crystal & space group & system & theory & remark & formation enthalpy [eV] \\
\hline
triclinic GeSi9C2 & P1, #1 & neutral missing Si atom (v_Si) (site 9 of 9), 24-atom cell, from the pure elements & PBEsol & - & 2.03 \\
tetragonal Zn2SSe & P-4m2, #115 & neutral Zn on the Se site (Zn_Se), 32-atom cell, from the pure elements & r2SCAN & - & 4.06 \\
trigonal ScInAlN3 & P3m1, #156 & neutral missing N atom (v_N) (next to 3 In and 3 Sc), 24-atom cell, from the pure elements & r2SCAN & doubtful: it includes the strain energy of another functional's geometry & 3.31 \\
monoclinic Sr2HfSnO6 & C2/m, #12 & neutral missing O atom (v_O) (4-fold site), 30-atom cell, from the pure elements & r2SCAN & - & 5.14 \\
TiNbCN & P-1 & neutral N-on-C antisite, 32-atom cell, from the pure elements & PBEsol & - & -1.48 \\
trigonal TiTaWN3 & P3m1, #156 & neutral O interstitial defect (O_i), 24-atom cell, from the pure elements & LAK & doubtful: it includes the strain energy of another functional's geometry & 4.00 \\
cubic IrSi2 & Fm-3m, #225 & neutral N interstitial defect (N_i), 48-atom cell, Si-rich & r2SCAN & - & 0.95 \\
trigonal CdZnSe2 & P3m1, #156 & neutral Zn interstitial (Zn_i), 32-atom cell, from the pure elements & PBE & doubtful: it includes the strain energy of another functional's geometry & 2.11 \\
cubic Nb3In & Pm-3n, #223 & neutral missing In atom (v_In), 32-atom cell, In-rich & PET-OMAD-S (machine-learned potential) & - & 3.09 \\
cubic aluminum phosphide (AlP) & Pa-3, #205 & neutral missing P atom (v_P), 32-atom cell, Al-rich & PBEsol & - & 2.24 \\
monoclinic zirconia & - & neutral Zr interstitial (Zr_i), 24-atom cell, Zr-rich & SevenNet-l3i5 (machine-learned potential) & - & 3.94 \\
spinel MgRh2O4 & - & neutral missing Mg atom (v_Mg), 28-atom cell, from the pure elements & PBEsol & - & 4.60 \\